At the DFT-PBEsol level, Fe5Al3 [Cmmm] shows a lattice constant a of 5.620 Å, a lattice constant b of 7.970 Å, a lattice constant c of 3.976 Å, a density of 6.716 g/cm³, a mean distance to the nearest neighbour of 2.418 Å and a shortest distance from Fe to its first shell of neighbours of 2.401 Å.